First-principles data

formula, symmetry, case, functional, average DOS within approximately ±0.2 eV of the Fermi level [states/eV per atom], Fermi-surface average of v_F [10⁵ m/s], Drude plasma energy ħω_p averaged over directions [eV], free-carrier plasma energy in the ab plane [eV], ω_p ∥ c [eV], direction-averaged resistivity scaling figure of merit (ρ_0λ) [10⁻¹⁶ Ω m²]
zirconium trialuminide (Al3Zr), P4/mmm, at the lattice parameters of Mg3Zr, r2SCAN, 0.748, 4.415, 5.167, 4.981, 5.518, 11.48